Calculations on silver gallium ditelluride in R-3m with r2SCAN meta-GGA yield a formation enthalpy of -0.15 eV/atom. In experiments on AgGaTe2 (I-42d), the formation enthalpy is -119.6 kJ/mol (298 K, EMF).
With r2SCAN+SOC, we obtain for AgCuCdSiTe4 in I-4 a formation enthalpy of -0.22 eV/atom.
With PET-OMat-S (machine-learned potential), we obtain for half-Heusler AsIrTi in F-43m a formation enthalpy of -0.83 eV/atom.
With HSE06 hybrid DFT, we obtain for C2Hf4SeSn in P-6m2 a formation enthalpy of -1.08 eV/atom.
With r2SCAN meta-GGA, we obtain for KRb3S2 in P-4m2 a formation enthalpy of -1.24 eV/atom.
With r2SCAN meta-GGA, we obtain for Al3NbZn2 in P4/mmm a formation enthalpy of -0.08 eV/atom.
Calculations on Al4BN5 in R3m with optB86b-vdW (remark: doubtful: it includes the strain energy of another functional's geometry) yield a formation enthalpy of -1.35 eV/atom.
With MACE-MPA-0 (machine-learned potential), we obtain for CuGaAl in P4/nmm a formation enthalpy of -0.14 eV/atom.
With DFT (PBEsol), we obtain for AsSb5Sr2 in Cm a formation enthalpy of -0.44 eV/atom.
With DFT (PBEsol), we obtain for AgPt3Cu2Al2 in Fmmm a formation enthalpy of -0.55 eV/atom.
Calculations on Ge5Si3Sn2 in R3m with DFT (PBEsol) yield a formation enthalpy of 0.08 eV/atom.
With MACE-MPA-0 (machine-learned potential), we obtain for Hg3Mg2S4Te in R3m a formation enthalpy of -0.52 eV/atom.
Calculations on IrLiSiZr in F-43m with WC yield a formation enthalpy of -0.84 eV/atom.
Calculations on As4BeSn2Zn in I-42m with HSE06 hybrid DFT (remark: doubtful: it includes the strain energy of another functional's geometry) yield a formation enthalpy of -0.26 eV/atom.
Calculations on K3TeH in Pm-3m with rSCAN (remark: doubtful: it includes the strain energy of another functional's geometry) yield a formation enthalpy of -0.84 eV/atom.
With r2SCAN meta-GGA, we obtain for Au5Sc in P-62m a formation enthalpy of -0.42 eV/atom.